Task: estimate the AM05 result for β-TiCu3.
Answer: DOS near EF (about ±0.2 eV) 0.668 states/eV per atom

Task: estimate the SCAN result for ZrRh2Au (P4/mmm).
Answer: DOS near EF (about ±0.2 eV) 0.785 states/eV per atom and mean carrier speed at the Fermi energy 3.246 10⁵ m/s

Task: estimate the AM05 result for Ba2AgCu (R3m).
Answer: DOS near EF (about ±0.2 eV) 0.517 states/eV per atom and mean carrier speed at the Fermi energy 4.405 10⁵ m/s

Task: estimate the HISS result for CoPdNi4 (P3m1) (-1.2% uniaxial strain along [11-20]) (remark: doubtful: the cell isn't fully relaxed).
Answer: DOS near EF (about ±0.2 eV) 0.286 states/eV per atom, spin polarization P close to the Fermi level -21.47 %, largest local spin magnetic moment μ_spin 1.997 μB, energy relative to the unstrained structure -50.74 meV atom⁻¹ and uniaxial tensile stress (negative in compression) -4.127 GPa

Q: What does DFT-PBEsol give for VSe (P63/mmc) (+2% uniaxial strain along [0001], other dimensions held) (remark: not the ground state)?
A: The DOS near EF (about ±0.2 eV) is 0.977 states/eV per atom, the mean carrier speed at the Fermi energy is 2.278 10⁵ m/s, the spin polarization P close to the Fermi level is 52.22 %, the largest local spin magnetic moment μ_spin is 1.911 μB, the energy relative to the unstrained structure is 2.990 meV atom⁻¹ and the uniaxial tensile stress (negative in compression) is 2.845 GPa.

Task: estimate the DFT-r2SCAN result for HfZn5 (Cmmm).
Answer: DOS near EF (about ±0.2 eV) 0.325 states/eV per atom

Task: estimate the optB88-vdW result for Co3Al2 (R-3m).
Answer: DOS near EF (about ±0.2 eV) 1.180 states/eV per atom, spin polarization P close to the Fermi level -71.13 % and largest local spin magnetic moment μ_spin 0.909 μB

Q: What does rSCAN give for Al (I4/mmm)?
A: The DOS near EF (about ±0.2 eV) is 0.404 states/eV per atom.

Task: estimate the DFT (LDA) result for MgLaNi2Sb2 (P-3m1).
Answer: DOS near EF (about ±0.2 eV) 0.502 states/eV per atom

Q: What does DFT (LDA) give for Sn3S3Se2Te (P3m1)?
A: The DOS near EF (about ±0.2 eV) is 0.399 states/eV per atom.

Task: estimate the DFT (LDA) result for NbTi3 (I4/mmm).
Answer: DOS near EF (about ±0.2 eV) 1.619 states/eV per atom and mean carrier speed at the Fermi energy 2.360 10⁵ m/s

Task: estimate the MS-PBEl result for La2Sc2Sn2N (I4/mmm) (on the lattice of La2Sc2Ge2N).
Answer: DOS near EF (about ±0.2 eV) 0.697 states/eV per atom

Q: What does DFT-r2SCAN give for TiNb2CN2 (Amm2)?
A: The DOS near EF (about ±0.2 eV) is 0.682 states/eV per atom, the direction-averaged Drude plasma frequency is 3.994 eV and the directionally averaged resistivity–mean free path product is 10.41 10⁻¹⁶ Ω m².

Task: estimate the AM05 result for NbSiP (P4/nmm) (+3% shear strain between [001] and [110]).
Answer: DOS near EF (about ±0.2 eV) 0.189 states/eV per atom, energy relative to the unstrained structure 1.412 meV atom⁻¹ and shear stress 1.641 GPa

Q: What does PBEsol+SOC give for TaNb5Ru2 (I4/mmm)?
A: The DOS near EF (about ±0.2 eV) is 0.624 states/eV per atom.

Task: estimate the DFT-r2SCAN result for CoPt5Fe2 (I4/mmm).
Answer: DOS near EF (about ±0.2 eV) 0.484 states/eV per atom, spin polarization P close to the Fermi level -19.96 % and largest local spin magnetic moment μ_spin 3.490 μB

Q: What does r2SCAN+rVV10 give for YCuIn (C2/m)?
A: The DOS near EF (about ±0.2 eV) is 0.510 states/eV per atom.

Q: What does r2SCAN-L give for YScIrZn (F-43m)?
A: The DOS near EF (about ±0.2 eV) is 0.564 states/eV per atom and the mean carrier speed at the Fermi energy is 5.431 10⁵ m/s.

Q: What does rMS-RPBEl give for MnRuAl (P4/nmm) (on the lattice of MnFeAl)?
A: The DOS near EF (about ±0.2 eV) is 0.977 states/eV per atom.

Task: estimate the DFT-r2SCAN result for HfZrMoIr (P4mm).
Answer: DOS near EF (about ±0.2 eV) 0.787 states/eV per atom and mean carrier speed at the Fermi energy 3.447 10⁵ m/s

Task: estimate the TM result for Ag3BiTe4 (C2/m).
Answer: DOS near EF (about ±0.2 eV) 0.383 states/eV per atom

Q: What does DFT-r2SCAN give for Ti3SSe5 (P3m1) (at 2 GPa)?
A: The DOS near EF (about ±0.2 eV) is 0.237 states/eV per atom.

Q: What does DFT (LDA) give for ScZn2Al (P4/mmm) (on the lattice of ScZn2Ga)?
A: The DOS near EF (about ±0.2 eV) is 0.606 states/eV per atom and the mean carrier speed at the Fermi energy is 5.317 10⁵ m/s.

Task: estimate the DFT-HSE06 result for Ba2PtAu (Amm2).
Answer: DOS near EF (about ±0.2 eV) 0.481 states/eV per atom and mean carrier speed at the Fermi energy 5.522 10⁵ m/s